Calculated properties

At the r²SCAN level, a Ga dopant on a Zn site (site 4 of 5) in Hg2 Mg1 S8 Zn5 (space group #156) (1 in 15) shows a ΔE_sub of 1.4 eV.
According to PET-OMAD-S (machine-learned potential), Ag1 Cu1 Sb1 (100) (space group #139) (6.3 Å film) has a surface energy σ of 0.9 J m⁻².
At the PET-OMat-S (machine-learned potential) level, Ca1 La2 Zn1 (space group #71) shows a lowest Γ-point phonon frequency excluding acoustic modes (imaginary reported as negative) of 37.44 cm^-1.
According to PET-OMat-S (machine-learned potential), a Mn dopant on a vanadium site (next to 3 Ge and 7 Si) in Ge3 Mo2 Si5 V2 (space group #38) (1 in 6) has a ΔE_sub of 0.4 eV.
According to GGA-PBEsol, a Cd dopant on an Al site (site 1 of 2) in Al3 Ru4 W1 (space group #139) (1 in 12) has a mean density of states in a window of roughly ±0.4 eV centred on E_F of 0.441 states/eV per atom.
In the lab, In (I4/mmm) shows a mean surface energy of 0.63 J/m² (generally measured just below the melting point). At the r²SCAN level, the (10-10) surface of In (space group P63/m) (10.1 Å film) shows a surface energy σ of 0.3 J m⁻².
At the HSE level, a Fe dopant on a Co site in Co2 Ti2 Y1 (space group #139) (1 in 10) shows a mean density of states in a window of roughly ±0.4 eV centred on E_F of 0.656 states/eV per atom.
At the optB88-vdW level, Ag4 Al1 Ga1 Y6 (space group #139) (remark: doubtful: it includes the strain energy of another functional's geometry) shows an excess enthalpy over a mechanical mixture of P4/mmm Y₃Ag₂Al and P4/mmm Y₃Ag₂Ga of 3.402 meV per atom.
According to LDA+SOC, a Ga dopant on a Ge site in Ge1 Ir2 Mg4 Si1 (space group #187) (1 in 4) has a mean density of states in a window of roughly ±0.4 eV centred on E_F of 0.321 states/eV per atom.
At the HSE06+D3(BJ) level, Bi2 Sb2 Se1 Te5 (space group #12) shows a calculated largest energy gap near the Fermi level of 0.550 eV and a calculated gap between the highest occupied and lowest unoccupied levels of 0.550 eV.
At the HSE level, Co2 Sn1 Zr2 (100) (space group #65) (7.7 Å film) shows an electron work function of 3.9 eV.
According to r²SCAN, SrCaAg (space group I4mm) has an average volume per atom of 34 Å3/atom.
At the r2SCAN+D3(BJ) level, a Re dopant on a Ge site (site 2 of 3) in Ge4 Ir1 (space group #152) (1 in 24) shows a mean density of states in a window of roughly ±0.4 eV centred on E_F of 0.297 states/eV per atom.
At the r2SCAN+rVV10 level, a neutral Mn-site vacancy in Ba3 Mn2 O9 W1 (space group #164) (30-atom cell, from the pure elements) (remark: doubtful: it includes the strain energy of another functional's geometry) shows an energy of formation of 5.0 eV.
At the GGA-PBEsol level, a Lu dopant on a Sc site in Co8 Sc1 Zr3 (space group #160) (1 in 4) shows a mean density of states in a window of roughly ±0.4 eV centred on E_F of 1.246 states/eV per atom.
At the GGA-PBEsol level, a neutral As-site vacancy (site 1 of 2) in As3 S2 Te1 Y6 (space group #12) (36-atom cell) (remark: doubtful: it relaxed to a cell whose proportions differ from the given one's by over 8%) shows a mean density of states in a window of roughly ±0.4 eV centred on E_F of 0.378 states/eV per atom.
At the GGA-PBEsol level, a neutral Pt-on-La antisite defect (site 6 of 7) in La7 Pt4 Ru1 (space group #8) (36-atom cell) shows a mean density of states in a window of roughly ±0.4 eV centred on E_F of 0.688 states/eV per atom.
According to HSE, Hg7 Mg1 S2 Te6 (space group #6) has a calculated energy gap of 0.2 eV.
At the GGA-PBEsol level, a vanadium dopant on a Ta site in a sheet of Hf2 S3 Se3 Ta1 (14.3% V) (remark: doubtful) shows an electron work function of 5.1 eV.
According to GGA-PBEsol, ε1-Cu3Ge (space group Pmmn) has an average volume per atom of 12 Å3/atom.
According to r²SCAN, Pt1 Te1 (space group #194) (remark: doubtful) has an average band velocity magnitude at E_F of 6.442 10⁵ m/s.
At the GGA-PBEsol level, a neutral Si-site vacancy (site 3 of 5) in C1 Si4 (space group #44) (30-atom cell, C-rich) shows an energy of formation of 1.2 eV.
At the r2SCAN+SOC level, Ga3 Ir2 Pd1 (101) (space group #123) (5.6 Å film) (remark: doubtful: it includes the strain energy of another functional's geometry) shows a surface energy σ of 1.7 J m⁻².
At the DFT-LDA level, Al6 Co5 Fe1 (space group #65) (remark: doubtful: it includes the strain energy of another functional's geometry) shows a formation enthalpy of -0.7 eV/atom.
According to r²SCAN, Fe4 Ta1 Zn1 (space group #216) has a mean density of states in a window of roughly ±0.4 eV centred on E_F of 0.636 states/eV per atom, a spin polarisation near the Fermi level of -8.89 % and a largest atomic spin magnetic moment of 2.219 μB.
According to r²SCAN, the (010) surface of BaHOBr (space group Pnma) (6.5 Å film) has a surface energy σ of 0.4 J m⁻².
According to vdW-DF2, an Al dopant on a Ga site (next to 1 As and 3 Sb) in As1 Ga2 In5 Sb6 (space group #8) (1 in 6) (remark: doubtful: it includes the strain energy of another functional's geometry) has a ΔE_sub of -0.4 eV.
At the GGA-PBEsol level, Mn1 Ni5 Pt6 (space group #10) shows a mean density of states in a window of roughly ±0.4 eV centred on E_F of 1.455 states/eV per atom, a spin polarisation near the Fermi level of -9.39 %, an arithmetic mean of the Voigt and Reuss shear moduli of 98.63 GPa, a Young's modulus E in the Hill approximation of 258.6 GPa, a largest atomic spin magnetic moment of 3.244 μB and a Voigt-Reuss-Hill Poisson ratio ν_VRH of 0.311.
At the r2SCAN+rVV10 level, a neutral Sn-site vacancy (site 4 of 4) in Cd1 Mg1 O6 Sn4 (space group #8) (36-atom cell, from the pure elements) (remark: doubtful: it includes the strain energy of another functional's geometry) shows an energy of formation of 2.5 eV.
At the MACE-MPA-0 (machine-learned potential) level, a neutral Mn-site vacancy in As2 Hf1 Mn1 (space group #164) (32-atom cell, from the pure elements) shows an energy of formation of 0.6 eV.
At the sX-LDA level, Al2 As1 P1 (100) (space group #29) (13.6 Å film) shows a CBM depth below vacuum of 4.3 eV.
At the r²SCAN level, Ge1 O6 Sr1 Te1 (112̄0) (space group #149) (5.1 Å film) shows a surface energy σ of 1.1 J m⁻².